DFT results

crystal; case; method; minimum adsorbate–surface C–Rh distance [angstrom]; d(C–H) in the adsorbate [angstrom]
CH3* on Rh(111) at an EtCp precoverage of 1.9 nm⁻²; 1.57 nm² cell; rev-vdW-DF2; 2.09; 1.10